Computed values

Formula	Space group	Theory	Direct optical absorption onset E_onset at 1 μm⁻¹ [eV]	Calculated absorption onset relative to the band gap [eV]	Direct optical absorption onset E_onset at 10 μm⁻¹ [eV]	589 nm absorption coefficient due to k-conserving transitions [per μm]	Theoretical maximum power conversion efficiency of a 0.5 μm thick solar cell from direct absorption [%]
SrPdF6	R-3	r2SCAN shifted to the HSE06 gap	4.45	0.09	4.74	0.00	0.0